formula; space group; case; theory; net magnetization [μB per atom]
FePtNi; P3m1; -; LDA; 1.23
CrFe₃O₆; R3; (0001) plane strained biaxially by +2%; PBE; 0.20
YFeNi₄O₈; F4̄3m; -; PBE; 0.07
NiCO₃; R3̄c; AFM, alternating (101̄0) planes; r2SCAN; 0.00